Calculated properties

* NaGaBi (C2/m), +3.6% shear strain between [100] and [010]: MS2 DOS within ~0.2 eV of E_F 0.113 states/eV per atom
* Pt₂FeGe (No. 225): LDA ΔE_f -0.1 eV/atom